Simulation summary

* monoclinic MgPuO₄ in P2₁/c, monoclinic: r²SCAN+U magnetic moment on the plutonium atom 1.95 μB
* rhombohedral KReF₆ in R-3m, rhombohedral: r2SCAN magnetic moment on the rhenium atom 0.91 μB, magnetic moment on the fluorine atom 0.06 μB
* monoclinic Cs₂RbPuBr₆ in P2₁/c, monoclinic: r²SCAN+U magnetic moment on the plutonium atom 4.81 μB
* CsSrNpBr6 in P-31c: r²SCAN+U magnetic moment on the neptunium atom 3.78 μB
* orthorhombic CsAgNiF₅ in Imma, orthorhombic: r²SCAN+U magnetic moment on the silver atom -0.51 μB, magnetic moment on the nickel atom 1.70 μB
* monoclinic Fe₂PdPt₈ in C2/m, monoclinic: r2SCAN magnetic moment on the iron atom 3.48 μB, magnetic moment on the palladium atom 0.24 μB
* orthorhombic LaFe₅P₃ in Cmcm, orthorhombic: r2SCAN magnetic moment on the lanthanum atom -0.05 μB
* tetragonal LiCmCl₄ in I4₁/a, tetragonal: r2SCAN magnetic moment per Cm site 6.75 μB
* monoclinic K₃CePu₂Se₆ in C2/m, monoclinic: r²SCAN+rVV10 magnetic moment on the cerium atom 1.03 μB, magnetic moment on the plutonium atom 4.83 μB
* tetragonal Sc₄FeCo in P4/mmm, tetragonal: r2SCAN magnetic moment on the iron atom 2.18 μB, magnetic moment on the cobalt atom 1.40 μB
* rhombohedral Na₄Sc₃VTe₈ in R-3m, rhombohedral: r²SCAN+rVV10 magnetic moment on the vanadium atom 2.10 μB
* tetragonal TaMn₂Ga₅ in I4/mmm, tetragonal: r2SCAN magnetic moment on the manganese atom 3.16 μB
* cubic Sr₄Ag in Pm-3m, cubic: r2SCAN magnetic moment on the silver atom -0.04 μB
* rhombohedral MnPdTe₆ in R-3, rhombohedral: r²SCAN+rVV10 magnetic moment on the manganese atom 3.19 μB, magnetic moment on the tellurium atom -0.07 μB
* Pu2Pt in Pnma: r2SCAN magnetic moment on the platinum atom -0.04 μB
* orthorhombic CuPd₂PtO₆ in Cmmm, orthorhombic: r²SCAN+U magnetic moment on the copper atom 0.65 μB